Computed values

* alpha-silicon nitride: r2SCAN hole Fröhlich coupling constant 2.3, dimensionless Fröhlich coupling strength for conduction electrons 1.1
* CsErCdTe3 in Cmcm: r2SCAN hole Fröhlich coupling constant 1.7, dimensionless Fröhlich coupling strength for conduction electrons 1.8
* SnS2 in Fd-3m: r2SCAN hole Fröhlich coupling constant 1.7, dimensionless Fröhlich coupling strength for conduction electrons 1.0
* SeTe in P1: r2SCAN hole Fröhlich coupling constant 0.27, dimensionless Fröhlich coupling strength for conduction electrons 0.15